KNiSnO4 (P2/c) / DFT (r2SCAN) / largest atom-resolved magnetic moment: 0.84 μ_B / μ_0M_s: 0.00 T / magnetic energy difference ΔE = E_other − E_FM (lowest-energy other order): -1.7 meV per magnetic atom
BaRuP (P4/nmm) / anisotropic Eliashberg theory in PBEsol / T_c obtained by solving the anisotropic Eliashberg equations: 0.0 K
SrCa2TeO6 (P21) / hybrid DFT (HSE06) / calculated bandgap: 5.40 eV
PdAuGa4 (R-3m) / DFT (r2SCAN) / incompressibility: 92 GPa